{"formula": "BN (boron nitride)", "sg": "F-43m", "case": "C_B–Mg_B pair, charge +1, spin 1/2, about Cs symmetry, nucleus: N with 3 B at 1.52 to 1.53 Å and 1 Mg at 1.85 Å, with the most spin", "xc": "HSE", "a_iso(¹⁴N) [MHz]": 23.8, "nitrogen-14 anisotropic hyperfine parameter (A∥ − a)/2 [MHz]": 25.0, "¹⁴N quadrupole coupling constant e²qQ/h [MHz]": 1.16, "quadrupole asymmetry parameter": 0.06, "atomic spin population (Voronoi partitioning) [electrons]": 0.437, "net s-electron spin within the atom's projector augmented-wave sphere [electrons]": 0.014}
{"formula": "wurtzite aluminum nitride", "case": "Ge_Al–Ti_Al pair, charge +1, spin 1/2, about Cs symmetry, nucleus: N with 3 Al at 1.87 to 1.90 Å and 1 Ti at 1.95 Å, 1.95 Å from the atom with the most spin, mean of 2 alike", "xc": "PBEsol on HSE06 geometries", "a_iso(¹⁴N) [MHz]": -2.60, "nitrogen-14 anisotropic hyperfine parameter (A∥ − a)/2 [MHz]": 0.41, "¹⁴N quadrupole coupling constant e²qQ/h [MHz]": -0.79, "atomic spin population (Voronoi partitioning) [electrons]": 0.003}